RhGe4 [P3_121, no. 152], (10-10) surface, 8.9 Å film by r2SCAN+rVV10 => density of states within about 0.2 eV of the Fermi energy 0.307 states/eV per atom
BaSrSO [I-4m2] by DFT (LDA) => hole effective mass (harmonic mean over directions) 0.598 m0, maximum zone-centre vibrational frequency of the computational cell 382.4 cm⁻¹